| Crystal | Space group | System | Functional | Result |
|---|---|---|---|---|
| Ga<sub>2</sub>AuCuLa | No. 119 | - | r²SCAN | DOS near E<sub>F</sub> (about ±0.4 eV) 0.543 states/eV per atom |
| CrYO<sub>4</sub> | No. 141 | - | PBEsol | DOS near E<sub>F</sub> (about ±0.4 eV) 0.419 states/eV per atom; spin polarization near E<sub>F</sub> 92.87 %; largest local spin magnetic moment μ<sub>spin</sub> 0.894 μB |
| Hf<sub>2</sub>TeSe | No. 26 | - | r²SCAN | DOS near E<sub>F</sub> (about ±0.4 eV) 0.324 states/eV per atom |
| TiTa | No. 164 | 2 + 2 superlattice | PBEsol | DOS near E<sub>F</sub> (about ±0.4 eV) 1.357 states/eV per atom |
| Ga<sub>2</sub>Hf<sub>4</sub>BC | No. 160 | 1 + 1 superlattice | r²SCAN | DOS near E<sub>F</sub> (about ±0.4 eV) 0.505 states/eV per atom |
| Cu5Sn | R32 | - | LAK | DOS near E<sub>F</sub> (about ±0.4 eV) 0.275 states/eV per atom |
| ZrTiPt2Ni2Cd2 | P-4m2 | 1 + 1 superlattice | LDA | DOS near E<sub>F</sub> (about ±0.4 eV) 0.757 states/eV per atom |
| PdCoB<sub>2</sub> | No. 26 | 1 + 1 superlattice | PBEsol | DOS near E<sub>F</sub> (about ±0.4 eV) 0.497 states/eV per atom; Voigt–Reuss–Hill shear modulus 90.85 GPa; VRH Young's modulus 244.2 GPa; Γ-point frequency of the computational cell's topmost phonon branch 790.1 cm^-1; VRH Poisson's ratio 0.344; longitudinal acoustic velocity (polycrystalline average) 6.631 km s⁻¹ |
| In<sub>4</sub>Sr<sub>3</sub>BaAs<sub>4</sub> | No. 107 | - | SCAN+rVV10 | DOS near E<sub>F</sub> (about ±0.4 eV) 0.295 states/eV per atom |
| TiN | P-62m | - | LDA | DOS near E<sub>F</sub> (about ±0.4 eV) 0.684 states/eV per atom |
| Ag<sub>4</sub>Mg<sub>6</sub>SrBa | No. 51 | 2 + 2 superlattice | PBEsol | DOS near E<sub>F</sub> (about ±0.4 eV) 0.536 states/eV per atom |
| SnZrS<sub>2</sub>TeSe | No. 6 | 1 + 1 superlattice | vdW-DF2 | DOS near E<sub>F</sub> (about ±0.4 eV) 0.232 states/eV per atom |